Calculated properties

With r²SCAN, we obtain for the Be–vacancy complex (Be<sub>Ga</sub>–Vac<sub>Ga</sub>) in GaAs (charge -1, Cs symmetry, local vibrational mode: the highest of 3) (remark: the ground state's spin is unsure) a share of the mode's kinetic energy (on the defect's Be) of 0.93, a share of the mode's kinetic energy (on an As 2.28 Å from the defect's Be, the higher in share of 2 such) of 0.03, a share of the mode's kinetic energy (on an As 2.28 Å from the defect's Be, the lower in share of 2 such) of 0.03 and an angle of the motion from a ⟨110⟩ direction (for the defect's Be) of 1 degrees.

With DD-r2SCAN, we obtain for an Al-for-Hf substitution (Al<sub>Hf</sub>) in HfO<sub>2</sub> (Pca2<sub>1</sub>) (net spin 2 μB at charge +1 and 1 μB at charge 0) (remark: the same atoms are lower as another defect; from an extrapolated curve; such barriers missed their lab check, and real ones can be far lower) a classical capture barrier from the configuration-coordinate curves (hole capture at charge 0) of 0.02 eV and a Marcus capture barrier (hole capture at charge 0) of 0.03 eV.

With GGA-PBEsol, we obtain for the band of the rock of SiH3 bonded to Si (mixed with the motion of the slab's own bonds; 4 modes per cell) at the reacting site after the step Si2H6(g) → SiH3* + SiH3* (at two neighbouring top atoms (bare Si and bare Si)) on otherwise H-saturated Si(111) surface (1.2 nm² cell) (remark: the product may have lower forms) a harmonic wavenumber (intensity-weighted mean) of 488 cm-1.

Calculations on an O atom (bonded to 1 In and 2 Ga at 1.85 to 2.02 Å) in indium gallium oxide (amorphous, 1 In per 5 Ga) (defect-free, quenched sample 8) with r²SCAN (remark: such values missed their lab check; a learned potential made the glass) yield a quadrupole coupling C_Q of ¹⁷O of 5.40 MHz and a field-gradient asymmetry η of 0.30.

With r²SCAN, we obtain for an isolated [001] nanowire with a diameter of 0.75 nm, made of Al<sub>3</sub>Ti (I4/mmm) (D022 structure, 24 atoms per repeat, as Al18Ti6) (remark: partly reconstructed from the ideal cut; magnetic here, unlike the bulk, perhaps spuriously) a density of states at the Fermi level (broadened, with the Fermi level inside its gap) of 0.115 states/(eV atom).

Calculations on OH adsorbed on Ir(111) precovered with 5.8 CH3C per nm² (1.03 nm² cell) with RPBE//rev-vdW-DF2 (remark: the same calculation in rev-vdW-DF2 missed its lab check on clean surfaces) yield a formation energy (against H2O(g) and H2(g)) of 0.82 eV and a change in adsorption energy from the clean surface (positive if weaker) of 0.15 eV.

With r²SCAN, we obtain for the P-4m2 phase of Si<sub>3</sub>Ge with nitrogen substituted for 2.08% of its germanium atoms (2.5×10²⁰ dopants per cm³) (ordered alloy, periodic array of neutral dopants, at the undoped r2SCAN lattice, site symmetry m, no spin-orbit coupling) (remark: not checked against measurements; another form is close in energy, and other methods may prefer it) a shift on doping of the lowest level into which the conduction band edge splits (minority spin) of -0.078 eV, a spectral weight of the lowest level into which the conduction band edge splits (minority spin) of 66 %, a shift on doping of the second-lowest level into which the conduction band edge splits (minority spin) of 0.127 eV and a spectral weight of the second-lowest level into which the conduction band edge splits (minority spin) of 28 %.

With PBEsol on HSE06 geometries, we obtain for an N dangling bond (backed by two Ga and one Al) with O in place of the N (charge 0; 1.1 Å into the Al0.25Ga0.75N from the interface at the N face (000-1) of Al0.25Ga0.75N; nearest its centre are O at 0.0 Å, Al at 1.8 Å and Ga at 1.9 Å) in a stack of polar-oriented Al<sub>0.25</sub>Ga<sub>0.75</sub>N with SiO<sub>2</sub> overlayers (remark: atoms' shifts narrowly missed their lab check; one small model of the interface) an initial-state O 1s binding-energy shift caused by the defect (one atom 3.1 Å from the defect's centre) of -0.15 eV, an initial-state N 1s binding-energy shift caused by the defect (mean over 4 atoms 3.2 Å from the defect's centre) of 0.11 eV and an initial-state O 1s binding-energy shift caused by the defect (one atom 3.4 Å from the defect's centre) of -0.09 eV.

With r²SCAN, we obtain for a Ga atom (bonded to 4 O; 3.95 Å from the defect) at an O vacancy holding one H (charge -1; as H on metal; the missing O was bonded to 1 Ga and 3 Zn; nearest metals Zn at 1.3 Å, Ga at 1.7 Å, Zn at 2.0 Å, Zn at 2.1 Å and Zn at 3.2 Å) in gallium zinc oxide (amorphous, 1 Ga per 2 Zn) (remark: not checked against measurements; a learned potential made the glass; it may ionize in a larger cell; metals trap two of the electrons, and in HSE06 such forms are almost never as stable as charge +1; without the cell's charged background, about 0.2 eV higher per unit of positive charge; with the core hole its sign may differ) an initial-state Ga 1s binding-energy shift (relative to its element's mean in the defect-free film) of 0.12 eV and an initial-state Ga 1s binding-energy shift (relative to the same atom without the defect) of -0.28 eV.

Calculations on a Rh-for-As substitution (Rh<sub>As</sub>) in monoclinic As<sub>2</sub>Se<sub>3</sub> (P2<sub>1</sub>/c) (on the 4e site with 3 Se neighbours at a mean 2.42 Å) with G₀W₀@r2SCAN + r2SCAN+rVV10 relaxation energies (remark: less sure for a partly filled d or f shell; a charge may not be stable; not converged with the cell's size; not checked against measurements) yield a transition level above valence band (-1/-3) of 1.95 eV.

Calculations on SiMe3Cl adsorbed on amorphous Ta2O5 with 4.7 OH per nm² (coverage 0.79 per nm², intact) with r2SCAN+rVV10 (remark: one small patch, and a learned potential made the glass; the surface is metastable, as it has a lower form; at best metastable, as a reacted form is lower in r2SCAN+rVV10) yield a shortest hydrogen bond (O-H···Cl, from the surface's H to the acceptor) of 2.44 Å, a largest change in Si-Cl bond length on adsorption of 0.048 Å and a largest change in Si-C bond length on adsorption of -0.010 Å.

Calculations on an antipolar Pbca Hf<sub>0.5</sub>Zr<sub>0.5</sub>O<sub>2</sub> (210) slab in vacuum (8 cation layers) (indexed on a 10.0 × 5.2 × 5.1 Å cell, Hf and Zr in alternate planes, with 3 H2O taken up on each face per 73 Å² cell) with r2SCAN+rVV10 (remark: not checked against measurements; sensitive to the arrangement of H) yield a mean bond length of OH bound to 3 cations (at the face with the lower vacuum level) of 2.28 Å and a mean Bader charge of OH bound to 3 cations (at the face with the lower vacuum level) of -0.70 e.

With r²SCAN, we obtain for a Zn atom (neighbours O at 2.00, 2.08 and 2.19 Å; H at 1.69 Å; nearest metal Zn at 2.71 Å; 1.69 Å from the defect) at an O vacancy with one H 2.8 Å away (charge -1; as H on metal; the missing O was bonded to 1 Ga and 2 Zn; the metals nearest to the vacant site are Zn at 1.5 Å, Ga at 1.6 Å, Zn at 1.9 Å, Zn at 3.2 Å and Zn at 3.5 Å) in gallium zinc oxide (amorphous, 1 Ga per 5 Zn) (remark: not checked against measurements; a learned potential made the glass; metals trap two of the electrons, and in HSE06 such forms are almost never as stable as charge +1; without the cell's charged background, about 0.2 eV higher per unit of positive charge; with the core hole its sign may differ) an initial-state Zn 1s binding-energy shift (relative to its element's mean in the defect-free film) of 0.62 eV and an initial-state Zn 1s binding-energy shift (relative to the same atom without the defect) of 0.17 eV.

Calculations on the reaction Al(C2H5)3(g) + 1/2 [NiCl2]2(g) → Ni(s) + Al(C2H5)Cl2(g) + C2H4(g) + C2H6(g) with optB88-vdW//rev-vdW-DF2 (remark: this method missed its lab check, putting depositions too far uphill) yield an electronic reaction energy of -2.92 eV, a reaction free energy with each gas at 1 bar (200 °C) of -3.75 eV, a reaction free energy with each gas at 1 bar (300 °C) of -3.91 eV and a reaction free energy with each gas at 1 bar (400 °C) of -4.07 eV.

With PW6B95-D3(BJ) on a saddle from the learned potential OrbMol-v2, we obtain for the gas-phase ligand exchange Ir(EtCp)(cod) + AlCl3 → Ir(cod)Cl + Al(EtCp)Cl2 (cod: 1,5-cyclooctadiene) (remark: not checked against measurements; DFT didn't confirm this saddle) a transition-state electronic energy relative to the separated reactants (singlet path, step 1 of 2) of 6.9 kJ/mol.

Calculations on a Ga atom (neighbours O at 1.87, 1.88, 1.90, 1.95 and 2.25 Å; nearest metal Ga at 2.89 Å; 2.99 Å from the defect) at an O vacancy with one H 2.9 Å away (charge 0; as H on metal; the missing O was bonded to 3 Ga; the metals nearest to the vacant site are Ga at 1.7 Å, Ga at 1.8 Å, Ga at 2.2 Å, Ga at 3.4 Å and Ga at 3.4 Å) in amorphous Ga-Zn oxide (Ga:Zn = 5:1) with LAK on r2SCAN geometries (remark: not checked against measurements; a learned potential made the glass; the isotropic part lacks core polarization; this form is never the stable one in HSE06) yield an isotropic ⁶⁹Ga hyperfine coupling of 85.8 MHz, a principal ⁶⁹Ga hyperfine value (smallest in size) of 81.6 MHz, a principal ⁶⁹Ga hyperfine value (middle in size) of 81.9 MHz and a principal ⁶⁹Ga hyperfine value (largest in size) of 94.0 MHz.

With r2SCAN ΔSCF on r2SCAN+rVV10 geometries, we obtain for a C atom (bonded to 3 H and Al; C-Al 1.97 Å) of intact adsorbed AlMe3 on α-quartz SiO<sub>2</sub>(10-10) bearing 7.6 vicinal Si-OH per nm² (coverage 0.76 per nm²) (remark: not checked against measurements) a core-level C 1s binding-energy shift (relative to C bonded to 3 H and Al in gaseous AlMe3) of -1.14 eV, an initial-state part of the C 1s shift (relative to C bonded to 3 H and Al in gaseous AlMe3) of -0.47 eV and a final-state (screening) part of the C 1s shift (relative to C bonded to 3 H and Al in gaseous AlMe3) of -0.67 eV.

With HSE, we obtain for the Mg–Zn complex (Mg<sub>Ga</sub>–Zn<sub>Ga</sub>) in GaN (charge -1, spin 1/2, about C1 symmetry, nucleus: N with 2 Ga at 1.92 to 1.93 Å, 1 Zn at 2.06 Å and 1 Mg at 2.10 Å, with the most spin) an isotropic ¹⁴N hyperfine coupling a of 19.9 MHz, an axial ¹⁴N hyperfine coupling b (A∥ = a + 2b) of 29.5 MHz, a quadrupole coupling eQVzz/h of ¹⁴N of 4.30 MHz, a field-gradient asymmetry η of 0.40, a net spin on the atom (in its Voronoi cell) of 0.623 electrons and a net s spin on the atom (in its PAW sphere) of 0.015 electrons.

Calculations on the reaction Hf* + 4 F* + 3 Zn(C2H5)2(g) → Hf vacancy + HfF(C2H5)3(g) + 3 ZnF(C2H5)(g) at a top Hf atom (originally bonded to 6 F) on (-111)-oriented HfF<sub>4</sub> surface (1.78 nm² cell) with ωB97M-V//r2SCAN+rVV10 (remark: r2SCAN+rVV10 missed its lab check on which materials etch) yield an overall reaction energy per atom removed of 6.48 eV.

With r²SCAN, we obtain for an O atom (bonded to 3 Zn; 3.80 Å from the defect) at interstitial H (charge -1; as a hydroxyl; nearest metals Zn at 2.2 Å, Zn at 2.5 Å, Zn at 2.6 Å, In at 2.8 Å and In at 2.9 Å) in indium zinc oxide (amorphous, 1 In per 2 Zn) (remark: such values missed their lab check; a learned potential made the glass; it may ionize in a larger cell; metals trap two of the electrons, and in HSE06 such forms are almost never as stable as charge +1) a quadrupole coupling C_Q of ¹⁷O of 3.81 MHz and a field-gradient asymmetry η of 0.68.

Calculations on the removal of one surface atom as H2O(g) on SrO-terminated tetragonal SrTiO<sub>3</sub>(001), initially clean, with 9.9 HF nm⁻² adsorbed (1.21 nm² cell) with rev-vdW-DF2//r2SCAN+rVV10 (remark: not checked against measurements; a rebuilt layer, which a real surface needn't reach; an upper bound) yield a removal energy (at the easiest site found, with any ligands taken from the surface) of 0.83 eV.

With r²SCAN, we obtain for an O atom (bonded to 3 In and 1 Zn; 3.43 Å from the defect) at an O vacancy holding two H (charge 0; as two H on metals; the missing O was bonded to 3 In; nearest metals In at 1.8 Å, In at 2.2 Å, In at 2.3 Å, In at 3.1 Å and In at 3.3 Å) in indium zinc oxide (amorphous, 5 In per 1 Zn) (remark: such values missed their lab check; a learned potential made the glass; includes a lasting rearrangement of the glass) a quadrupole coupling C_Q of ¹⁷O of -1.28 MHz and a field-gradient asymmetry η of 0.75.

With r²SCAN, we obtain for the Ga–Ga complex (Ga<sub>Sb</sub>–Ga<sub>Sb</sub>) in GaSb (in its lowest form at each charge) (remark: the pair may not be bound; not checked against measurements) a relaxation volume (charge -3, Fermi level at the valence band top) of -16.9 Å³, a relaxation volume (charge -3, Fermi level at the conduction band bottom) of -84.7 Å³, a slope of the formation energy with tensile biaxial strain in the (001) plane (charge -3, Fermi level at the valence band top, minimum over orientations) of 49 meV/%, a slope of the formation energy with tensile biaxial strain in the (001) plane (charge -3, Fermi level at the valence band top, maximum over orientations) of 97 meV/%, a slope of the formation energy with tensile strain under uniaxial stress along [110] (charge -3, Fermi level at the valence band top, minimum over orientations) of 13 meV/% and a slope of the formation energy with tensile strain under uniaxial stress along [110] (charge -3, Fermi level at the valence band top, maximum over orientations) of 81 meV/%.

Calculations on the gas-phase reaction of Ru(CO)<sub>4</sub> with PH<sub>3</sub> giving the oxidative-addition product RuH(PH<sub>2</sub>)(CO)<sub>4</sub> with ωB97X-D3(BJ) yield a Hirshfeld charge on the Ru in the first reactant of 0.13 e, a P-H distance (reacting bond in the second reactant) of 1.42 Å, a P-H Mayer bond order (reacting bond in the second reactant) of 0.98 and a Hirshfeld charge on the P in the second reactant of 0.02 e.